Simulation summary

| Formula | Space group | Functional | ΔE_f [eV/atom] |
|---|---|---|---|
| cubic BiHgMgLi | F-43m, cubic | HSE06 | -0.36 |
| cubic HgMg3Se4 | P-43m, cubic | PET-MAD-S 1.6 (machine-learned potential) | -1.16 |